compound & symmetry & case & functional & remark & calculated gap between filled and empty levels [eV] \\
\hline
Ge7 Si4 Sn3 & R3m & C$_\text{Ge}$ (site 2 of 7), C doping level: 14.3% & DFT (PBEsol) & - & 0.000 \\
MgCo2S4 & Fd-3m & neutral Co interstitial, 28-atom cell & DFT (PBEsol) & doubtful: the moment doesn't fit the electron count, so bands are partly filled on this k-mesh & 0.000 \\
Hf1 Se6 Sn1 Zr1 & P3m1 & As$_\text{Se}$ (site 1 of 6), on 1 of 24 sublattice sites & DFT (PBE) & doubtful: the moment doesn't fit the electron count, so bands are partly filled on this k-mesh & 0.000 \\
Y3Sc4N7 & R3m & - & RPBE & - & 0.018 \\
InGa3TeSe3 & P3m1 & Br substituting for Se (site 3 of 3), 1 in 12 & PBE+D3(BJ) & doubtful: the moment doesn't fit the electron count, so bands are partly filled on this k-mesh & 0.000 \\
Si5C3 & P-43m & B substituting for Si (next to 4 Si), 1 in 20 & DFT (LDA) & - & 0.000 \\
CuAlSSe & Cm & under -2.25% of biaxial strain in the (11-20) plane (on the ordered crystal's own axes) & PW91 & - & 0.077 \\
As5 Ga3 In3 P1 & Pmm2 & - & WC & - & 0.000 \\
Al4TeSeS2 & P3m1 & Zn substituting for Al (site 3 of 4), 1 in 16 & PBEsol+D3(BJ) & doubtful: the moment doesn't fit the electron count, so bands are partly filled on this k-mesh & 0.000 \\
ordered In$_{0.75}$Ga$_{0.25}$Te$_{0.25}$Se$_{0.75}$ & P3m1 & Si$_\text{In}$ (next to 1 In and 3 Se), Si doping level: 16.7% & hybrid DFT (HSE06) & doubtful: the step to a band edge, which was taken from another method's bands, may not hold here & 0.000 \\
ordered Si$_{0.875}$Ge$_{0.125}$ & P$\bar{4}$3m & neutral V$_\text{Si}$ (next to 1 Ge and 3 Si), periodic cell with 32 atoms & hybrid DFT (HSE06) & - & 0.000 \\
zincblende GaSb & F$\bar{4}$3m & Te$_\text{Sb}$, on 1 of 16 sublattice sites & PBEsol+D3(BJ) & - & 0.000 \\